First-principles data

GGA-PBE gives a neutral Ga vacancy in GaAlN2 (P3m1) (36-atom cell) (remark: doubtful) a net spin magnetic moment per cell of 0.002 Bohr magnetons and a largest single-site spin moment (m_max) of 0.000 Bohr magnetons.
optB88-vdW predicts that a neutral vacant Mn site (VMn) in cubic manganese hexafluorozirconate (cell size N_atoms = 32) has a net spin magnetic moment per cell of 13 Bohr magnetons and a largest single-site spin moment (m_max) of 3.971 Bohr magnetons.
r²SCAN gives a neutral vacant Fe site (VFe) in FeOF (iron oxyfluoride) (Pmn21) (cell size N_atoms = 24) a net spin magnetic moment per cell of 2 Bohr magnetons and a largest single-site spin moment (m_max) of 3.929 Bohr magnetons.
PBEsol+D3(BJ) predicts that a Sb atom occupying a C lattice site (SbC) in α-cristobalite-like carbon dioxide (dopant: Sb, 25%) has a net spin magnetic moment per cell of 0.989 Bohr magnetons and a largest single-site spin moment (m_max) of 0.222 Bohr magnetons.
GGA-PBEsol predicts that P substituting for Si in Ge5Si (P3m1) (1 in 4) (remark: doubtful) has a net spin magnetic moment per cell of 0.322 Bohr magnetons and a largest single-site spin moment (m_max) of 0.039 Bohr magnetons.
PBE+D3(BJ) gives a neutral As vacancy in wurtzite GaAs (P63mc) (36-atom cell) (remark: doubtful) a net spin magnetic moment per cell of 0.000 Bohr magnetons and a largest single-site spin moment (m_max) of 0.000 Bohr magnetons.
r²SCAN predicts that a neutral P self-interstitial (P_i) in Ga4NP3 (P-4m2) (cell size N_atoms = 32) has a net spin magnetic moment per cell of 1 Bohr magnetons and a largest single-site spin moment (m_max) of 0.101 Bohr magnetons.
DFT-LDA gives a N atom occupying an O lattice site (NO) (next to 3 Mg and 1 Zn) in ordered Mg0.5Zn0.5O (P3m1) (1 out of 18) a net spin magnetic moment per cell of 1 Bohr magnetons and a largest single-site spin moment (m_max) of 0.662 Bohr magnetons.
GGA-PBE gives a vanadium atom occupying a Ti lattice site (site 1 of 2) in ordered Hf0.25Ti0.75O2 (Cmmm) (1 out of 6) a net spin magnetic moment per cell of 1 Bohr magnetons and a largest single-site spin moment (m_max) of 0.874 Bohr magnetons.
DFT-LDA predicts that Al substituting for Ge in beta-Ge3N4 (P63/m) (8.33% Al) (remark: doubtful) has a net spin magnetic moment per cell of 0.000 Bohr magnetons and a largest single-site spin moment (m_max) of 0.000 Bohr magnetons.
PBE+D3(BJ) gives a C atom occupying a N lattice site (CN) (site 3 of 8) in Ge2SiN4 (Pm) (1 out of 16) a net spin magnetic moment per cell of 1 Bohr magnetons and a largest single-site spin moment (m_max) of 0.590 Bohr magnetons.
PBE+D3(BJ) predicts that a neutral Zn-on-Se antisite (site 2 of 5) in Cd5ZnSSe5 (P3m1) (36-atom cell) (remark: doubtful) has a net spin magnetic moment per cell of 0.000 Bohr magnetons.
PBE+D3 gives neutral Al on the P site (AlP) (site 5 of 6) in GaAl5P6 (gallium aluminum phosphide) (P3m1) (cell size N_atoms = 36) (remark: doubtful) a net spin magnetic moment per cell of 0.253 Bohr magnetons and a largest single-site spin moment (m_max) of 0.083 Bohr magnetons.
revPBE gives an As atom occupying a S lattice site (AsS) in K2MnS2 (potassium manganese sulfide) (Ibam) (dopant: As, 25%) (remark: not the ground state) a net spin magnetic moment per cell of 9 Bohr magnetons and a largest single-site spin moment (m_max) of 3.909 Bohr magnetons.
PBEsol+D3(BJ) predicts that a neutral Cu interstitial in GeSi5C6 (P3m1) (48-atom cell) (remark: doubtful) has a net spin magnetic moment per cell of 0.002 Bohr magnetons and a largest single-site spin moment (m_max) of 0.000 Bohr magnetons.
DFT-LDA predicts that a neutral vacant Ge site (VGe) (site 2 of 7) in ordered Ge0.875Si0.125 (Pmn21) (cell size N_atoms = 32) has a net spin magnetic moment per cell of 0.000 Bohr magnetons and a largest single-site spin moment (m_max) of 0.000 Bohr magnetons.
GGA-PBE predicts that a neutral Mn vacancy in CdMnO2 (C2/m) (32-atom cell) (remark: doubtful: the moment doesn't fit the electron count, so bands are partly filled on this k-mesh) has a net spin magnetic moment per cell of 5.62 Bohr magnetons and a largest single-site spin moment (m_max) of 4.217 Bohr magnetons.
DFT-LDA predicts that In substituting for Si in 2H-SiC (P63mc) (1 in 18) (remark: doubtful) has a net spin magnetic moment per cell of 0.000 Bohr magnetons and a largest single-site spin moment (m_max) of 0.000 Bohr magnetons.
GGA-PBE predicts that a neutral S-on-Fe antisite in marcasite FeS2 (Pnnm) (24-atom cell) (remark: doubtful: the moment doesn't fit the electron count, so bands are partly filled on this k-mesh) has a net spin magnetic moment per cell of 1.402 Bohr magnetons and a largest single-site spin moment (m_max) of 0.272 Bohr magnetons.
GGA-PBE gives a neutral vacant Zn site (VZn) in ordered Mg0.5Zn0.5F2 (Cmmm) (biaxial ε_∥ = -2% on (001) ≡ {001}_tet, 24 atoms/cell) a net spin magnetic moment per cell of 2 Bohr magnetons and a largest single-site spin moment (m_max) of 0.300 Bohr magnetons.
DFT-LDA predicts that a Cl atom occupying a Te lattice site (ClTe) (site 5 of 5) in ordered Mg0.4Cd0.6Te (P1) (1 out of 15) (remark: doubtful) has a net spin magnetic moment per cell of 0.444 Bohr magnetons and a largest single-site spin moment (m_max) of 0.052 Bohr magnetons.
DFT-LDA predicts that a Cd atom occupying a Li lattice site (CdLi) in Li6CaCl8 (lithium calcium chloride) (Fm-3m) (1 out of 12) (remark: doubtful) has a net spin magnetic moment per cell of 0.013 Bohr magnetons and a largest single-site spin moment (m_max) of 0.005 Bohr magnetons.
DFT-LDA predicts that a N atom occupying an O lattice site (NO) (next to 1 Al and 2 Nb) in AlNbO4 (aluminum niobate) (Cmmm) (1 out of 16) has a net spin magnetic moment per cell of 0.968 Bohr magnetons and a largest single-site spin moment (m_max) of 0.357 Bohr magnetons.
GGA-PBE predicts that neutral S on the W site (SW) in ordered W0.5Mo0.5S2 (R3m) (cell size N_atoms = 24) (remark: doubtful) has a net spin magnetic moment per cell of 0.331 Bohr magnetons and a largest single-site spin moment (m_max) of 0.068 Bohr magnetons.
GGA-PBE gives a neutral vanadium self-interstitial in TiVO3 (titanium vanadium oxide) (R-3) (cell size N_atoms = 40) (remark: not the ground state; doubtful: the moment doesn't fit the electron count, so bands are partly filled on this k-mesh) a net spin magnetic moment per cell of 13.14 Bohr magnetons and a largest single-site spin moment (m_max) of 1.645 Bohr magnetons.
GGA-PBEsol gives a Mg atom occupying a Li lattice site (MgLi) in ordered Na0.5Li0.5NbO3 (R3) (1 out of 4) (remark: doubtful) a net spin magnetic moment per cell of 0.187 Bohr magnetons and a largest single-site spin moment (m_max) of 0.039 Bohr magnetons.
GGA-PBEsol predicts that a neutral vacant Zn site (VZn) in smithsonite (zinc carbonate) (cell size N_atoms = 40) (remark: doubtful: the moment doesn't fit the electron count, so bands are partly filled on this k-mesh) has a net spin magnetic moment per cell of 1.812 Bohr magnetons and a largest single-site spin moment (m_max) of 0.095 Bohr magnetons.
GGA-PBE gives a C atom occupying a N lattice site (CN) (site 1 of 2) in β-NaFeO2-type magnesium silicon nitride (1 out of 16) a net spin magnetic moment per cell of 1 Bohr magnetons and a largest single-site spin moment (m_max) of 0.195 Bohr magnetons.
r²SCAN gives a N atom occupying an O lattice site (N_O) (site 2 of 5) in TaVO5 (tantalum vanadium oxide) (P21/m) (dopant: N, 10%) a net spin magnetic moment per cell of 1 Bohr magnetons.
r²SCAN predicts that a Bi atom occupying a Si lattice site (BiSi) (site 2 of 2) in ordered Ge0.5Si2.5N4 (I-4) (1 out of 20) has a net spin magnetic moment per cell of 1 Bohr magnetons and a largest single-site spin moment (m_max) of 0.142 Bohr magnetons.
HSEsol gives a neutral vacant Sn site (VSn) in ZnSnP2 (zinc tin phosphide) (P-4m2) (cell size N_atoms = 32) (remark: doubtful) a net spin magnetic moment per cell of 2 Bohr magnetons.
BLYP gives As substituting for Se (next to 1 Hg and 3 Mg) in MgHgSe2 (R3m) (25% As) (remark: doubtful) a net spin magnetic moment per cell of 0.076 Bohr magnetons and a largest single-site spin moment (m_max) of 0.056 Bohr magnetons.